Computed values

monoclinic BiLaRb2STe3 (space group No. 6); r²SCAN; avg. distance from Te to its 6 NNs 3.426 angstrom; avg. distance from S to its 6 NNs 3.287 angstrom
monoclinic PtS6SeTe (space group No. 8); r2SCAN+D3(BJ); avg. distance from Te to its 6 NNs 2.675 angstrom; avg. distance from Se to its 6 NNs 2.548 angstrom
monoclinic KLaRbS2Te2Y (space group No. 10); r²SCAN; avg. distance from Te to its 6 NNs 3.257 angstrom; avg. distance from S to its 6 NNs 3.296 angstrom
orthorhombic Hf8S2SeTe (space group No. 44); r²SCAN; avg. distance from Te to its 6 NNs 2.860 angstrom
monoclinic MgPb2SnTe4 (space group No. 10); r²SCAN; avg. distance from Te to its 6 NNs 3.182 angstrom
monoclinic BiLaNa2S2Te2 (space group No. 10); r²SCAN; avg. distance from Te to its 6 NNs 3.107 angstrom; avg. distance from S to its 6 NNs 3.120 angstrom
monoclinic Sb3ScSe4Te2 (space group No. 6); r2SCAN+D3(BJ); avg. distance from Te to its 6 NNs 3.113 angstrom
LaYTl2Te4 (space group P2/m); r²SCAN; avg. distance from Te to its 6 NNs 3.335 angstrom
monoclinic CaSSn2SrTe3 (space group No. 6); r²SCAN; avg. distance from Te to its 6 NNs 3.249 angstrom; avg. distance from S to its 6 NNs 3.133 angstrom
monoclinic Pb3SSeTe (space group No. 12); HSE06; avg. distance from Te to its 6 NNs 3.194 angstrom; avg. distance from Se to its 6 NNs 3.122 angstrom
Ba2La2Te3S (space group Cm); r²SCAN; avg. distance from Te to its 6 NNs 3.357 angstrom; avg. distance from S to its 6 NNs 3.142 angstrom
Y6Ge2Te3Se (space group C2); r²SCAN; avg. distance from Te to its 6 NNs 3.098 angstrom; avg. distance from Se to its 6 NNs 3.002 angstrom
monoclinic Ca4Se5Sr2Te (space group No. 12); HSE06; avg. distance from Te to its 6 NNs 3.120 angstrom; avg. distance from Se to its 6 NNs 3.054 angstrom
monoclinic BaLaSTe (space group No. 12); r²SCAN; avg. distance from Te to its 6 NNs 3.302 angstrom; avg. distance from S to its 6 NNs 3.147 angstrom
Ca6SeTe3S2 (space group C2); HSE06; avg. distance from Te to its 6 NNs 3.123 angstrom; avg. distance from S to its 6 NNs 2.956 angstrom
orthorhombic CdPb3STe3 (space group No. 47); r²SCAN; avg. distance from Te to its 6 NNs 3.191 angstrom